{"formula": "clean (110) surface of GaAs", "case": "reaction H2S → SH* + H* (dissociative adsorption), surface supercell of 1.35 nm²", "xc": "transition-state theory on r2SCAN+rVV10", "remark": "this method missed its lab check on barriers", "log10 of the reaction rate per free site in s⁻¹ from the gas at 1 Torr and 200 °C": 1.0, "log10 of the reaction rate per free site in s⁻¹ from the gas at 1 Torr and 300 °C": 1.2, "log10 of the reaction rate per free site in s⁻¹ from the gas at 1 Torr and 400 °C": 1.4, "log10 of the rate constant in s⁻¹ from the adsorbed state at 100 °C": 0.7, "log10 of the rate constant in s⁻¹ from the adsorbed state at 200 °C": 3.3, "log10 of the rate constant in s⁻¹ from the adsorbed state at 300 °C": 4.9}
{"formula": "H-terminated Si(100)-(2×1) (one H per dimer atom)", "case": "etch step (*Si)2(*SiH)Si• + CH3Cl(g) → (*Si)2(*SiH)SiCl + CH3(g) (the dangling bond taking Cl from CH3Cl), in-plane cell area of 1.18 nm²", "xc": "transition-state theory on HSE06-D3(BJ)//r2SCAN+rVV10 with a ωB97M-V cluster correction", "remark": "r2SCAN+rVV10 missed its lab check on barriers; semilocal DFT tends to lower or remove radicals' barriers", "log10 of the reaction rate per free site in s⁻¹ from the gas phase at 1 Torr and 25 °C": -2.5, "log10 of the reaction rate per free site in s⁻¹ from the gas phase at 1 Torr and 250 °C": 0.2, "log10 of the reaction rate per free site in s⁻¹ from the gas phase at 1 Torr and 600 °C": 1.9, "log10 of the rate constant in s⁻¹ for reaction from the adsorbed state at 25 °C": 3.0, "log10 of the rate constant in s⁻¹ for reaction from the adsorbed state at 250 °C": 7.1, "log10 of the rate constant in s⁻¹ for reaction from the adsorbed state at 600 °C": 9.4}
{"formula": "Ge(110), with one H on each top Ge atom", "case": "etch step (*Ge)(*GeH)2Ge• + BCl3(g) → (*Ge)(*GeH)2GeCl + BCl2(g) (the dangling bond taking Cl from BCl3), 1.36 nm² cell", "xc": "transition-state theory on HSE06-D3(BJ)//r2SCAN+rVV10", "remark": "this method missed its lab check on barriers; semilocal DFT tends to lower or remove radicals' barriers; the products lie above the transition state", "log10 of the reaction rate per free site in s⁻¹ from the gas phase at 1 Torr and 25 °C": -14.1, "log10 of the reaction rate per free site in s⁻¹ from the gas phase at 1 Torr and 250 °C": -7.0, "log10 of the reaction rate per free site in s⁻¹ from the gas phase at 1 Torr and 600 °C": -3.0, "log10 of the rate constant in s⁻¹ for reaction from the adsorbed state at 25 °C": -9.8, "log10 of the rate constant in s⁻¹ for reaction from the adsorbed state at 250 °C": -0.1, "log10 of the rate constant in s⁻¹ for reaction from the adsorbed state at 600 °C": 5.1}
{"formula": "hydroxylated monoclinic HfO2(001), with 7.6 bridging OH per nm²", "case": "reaction O-TaCl4* + H2O → O-TaCl3(OH)* + HCl (co-reactant's ligand exchange; following O-H* + TaCl5 → O-TaCl4* + HCl; the grafted Ta is bonded to two O of the surface), 1.06 nm² cell", "xc": "transition-state theory on RPBE//r2SCAN+rVV10", "remark": "r2SCAN+rVV10 missed its lab check on barriers; a higher saddle may lie on the way; the barrier may be largely the molecule's release from another site", "log10 of the reaction rate per free site (s⁻¹) from the gas phase at 1 Torr and 300 °C": 0.8, "log10 of the reaction rate per free site (s⁻¹) from the gas phase at 1 Torr and 400 °C": 1.3, "log10 of the rate constant (s⁻¹) for reaction from the adsorbed state at 100 °C": 4.1, "log10 of the rate constant (s⁻¹) for reaction from the adsorbed state at 200 °C": 6.3, "log10 of the rate constant (s⁻¹) for reaction from the adsorbed state at 300 °C": 7.7, "log10 of the rate constant (s⁻¹) for reaction from the adsorbed state at 400 °C": 8.7}
{"formula": "amorphous SiO2 with 4.1×10¹⁴ F atoms/cm²", "case": "ligand transfer F* + SiCl3(CH3) → Cl* + SiFCl2(CH3), which hands Cl to a top Si atom (originally bonded to 3 O and 1 F), cell area 1.45 nm²", "xc": "transition-state theory on HSE06-D3(BJ)//r2SCAN+rVV10", "remark": "r2SCAN+rVV10 missed its lab check on barriers; one patch of a glass that a learned potential made; the surface is metastable, as it has a lower form", "log10 of the reaction rate per free site (s⁻¹) from the gas at 1 Torr and 150 °C": -17.3, "log10 of the reaction rate per free site (s⁻¹) from the gas at 1 Torr and 250 °C": -14.0, "log10 of the reaction rate per free site (s⁻¹) from the gas at 1 Torr and 350 °C": -11.6, "log10 of the rate constant (s⁻¹) from the adsorbed state at 150 °C": -12.3, "log10 of the rate constant (s⁻¹) from the adsorbed state at 250 °C": -7.8, "log10 of the rate constant (s⁻¹) from the adsorbed state at 350 °C": -4.7}
{"formula": "β-Si3N4(0001) with 6.0 NH2 and 6.0 NH per nm²", "case": "reaction N-SiH(NH2)2* + NH3 → N-Si(NH2)3* + H2 (co-reactant's ligand exchange; following N-H* + SiH2Cl2 → N-SiH2Cl* + HCl and then N-SiH2Cl* + NH3 → N-SiH2(NH2)* + HCl and then N-SiH2(NH2)* + NH3 → N-SiH(NH2)2* + H2; the grafted Si is bonded to one NH of the surface), 1.50 nm² cell", "xc": "transition-state theory on HSE06-D3(BJ)//r2SCAN+rVV10 with a ωB97M-V cluster correction", "remark": "r2SCAN+rVV10 missed its lab check on barriers; a higher saddle may lie on the way", "log10 of the reaction rate per free site (s⁻¹) from the gas phase at 1 Torr and 100 °C": -15.7, "log10 of the reaction rate per free site (s⁻¹) from the gas phase at 1 Torr and 200 °C": -12.0, "log10 of the reaction rate per free site (s⁻¹) from the gas phase at 1 Torr and 300 °C": -9.6, "log10 of the reaction rate per free site (s⁻¹) from the gas phase at 1 Torr and 400 °C": -7.8, "log10 of the rate constant (s⁻¹) for reaction from the adsorbed state at 100 °C": -10.3, "log10 of the rate constant (s⁻¹) for reaction from the adsorbed state at 200 °C": -5.8}
{"formula": "H-covered 4H-SiC(0001)", "case": "reaction SiH4(g) + H* → SiH3* + H2(g) (exchange with a surface group; the molecule's Si atom gives one of its own H atoms to the leaving group, and takes the surface's) at a surface Si atom, 0.98 nm² cell", "xc": "transition-state theory on HSE06-D3(BJ)//r2SCAN+rVV10", "remark": "not checked against measurements", "log10 of the reaction rate per free site in s⁻¹ from the gas at 1 Torr and 1100 °C": -1.6, "log10 of the reaction rate per free site in s⁻¹ from the gas at 1 Torr and 1350 °C": -0.2, "log10 of the reaction rate per free site in s⁻¹ from the gas at 1 Torr and 1600 °C": 0.8}
{"formula": "diamond(100)-(2×1) with each dimer atom capped by one H", "case": "etch step (*C)2(*CH)CH + HF(g) → (*C)2(*CH)CF + H2(g) (HF replacing H), in-plane cell area of 1.01 nm²", "xc": "transition-state theory on HSE06-D3(BJ)//r2SCAN+rVV10 with a ωB97M-V cluster correction", "remark": "r2SCAN+rVV10 missed its lab check on barriers", "log10 of the reaction rate per free site in s⁻¹ from the gas phase at 1 Torr and 25 °C": -62.6, "log10 of the reaction rate per free site in s⁻¹ from the gas phase at 1 Torr and 250 °C": -34.1, "log10 of the reaction rate per free site in s⁻¹ from the gas phase at 1 Torr and 600 °C": -18.7, "log10 of the rate constant in s⁻¹ for reaction from the adsorbed state at 25 °C": -56.3}
{"formula": "clean Ge(001)-(2×1) surface", "case": "reaction SnH4(g) → SnH3* + H* (dissociative adsorption; SnH3 goes to the Ge atom and H to the Sn atom) at neighbouring atoms of two dimers in one row (bare Ge and bare Sn), surface supercell of 2.56 nm²", "xc": "transition-state theory on rev-vdW-DF2//r2SCAN+rVV10", "remark": "r2SCAN+rVV10 missed its lab check on barriers; a barrierless path may exist; a lower path may exist; may be too high, as neighbouring dimers tilt alike at a saddle", "log10 of the reaction rate per free site in s⁻¹ from the gas at 1 Torr and 300 °C": -0.8, "log10 of the reaction rate per free site in s⁻¹ from the gas at 1 Torr and 400 °C": -0.2, "log10 of the reaction rate per free site in s⁻¹ from the gas at 1 Torr and 500 °C": 0.2, "log10 of the rate constant in s⁻¹ from the adsorbed state at 300 °C": 6.2, "log10 of the rate constant in s⁻¹ from the adsorbed state at 400 °C": 7.1, "log10 of the rate constant in s⁻¹ from the adsorbed state at 500 °C": 7.8}
{"formula": "fluorinated α-Al2O3(0001), with 15.3 F per nm²", "case": "ligand transfer F* + TaCl5 → Cl* + TaFCl4, which hands Cl to a top Al atom (originally bonded to 3 O and 3 F), 1.37 nm² cell", "xc": "transition-state theory on ωB97M-V//r2SCAN+rVV10", "remark": "r2SCAN+rVV10 missed its lab check on barriers; a lower path may exist; a surface atom is also pulled from its site; the products lie above the transition state", "log10 of the reaction rate per free site (s⁻¹) from the gas at 1 Torr and 150 °C": -21.0, "log10 of the reaction rate per free site (s⁻¹) from the gas at 1 Torr and 250 °C": -16.8, "log10 of the reaction rate per free site (s⁻¹) from the gas at 1 Torr and 350 °C": -13.9, "log10 of the rate constant (s⁻¹) from the adsorbed state at 150 °C": -13.1, "log10 of the rate constant (s⁻¹) from the adsorbed state at 250 °C": -8.1, "log10 of the rate constant (s⁻¹) from the adsorbed state at 350 °C": -4.8}
{"formula": "clean (110) face of GaAs", "case": "reaction AsH3(g) → AsH2* + H* (dissociative adsorption; AsH2 goes to the Ga atom and H to the P atom) at two bonded surface atoms (bare Ga and bare P), surface supercell of 1.35 nm²", "xc": "transition-state theory on RPBE//r2SCAN+rVV10", "remark": "r2SCAN+rVV10 missed its lab check on barriers; the saddle may be that of another motion", "log10 of the reaction rate per free site in s⁻¹ from the gas at 1 Torr and 400 °C": -5.0, "log10 of the reaction rate per free site in s⁻¹ from the gas at 1 Torr and 550 °C": -3.7, "log10 of the reaction rate per free site in s⁻¹ from the gas at 1 Torr and 700 °C": -2.8}